Task: estimate the r2SCAN result for a dilute Sr solute in AlB2-type NbB2 [P6/mmm].
Answer: E_sol(Sr) 2.31 eV, enthalpy of solution of Sr at saturation 3.36 eV and Sr-induced volume change per dopant atom 9.5 Å3